First-principles data

According to vdW-DF2, Ba$_2$CdF$_6$ (I4/mmm) has a CBM effective mass of 0.57 m_0.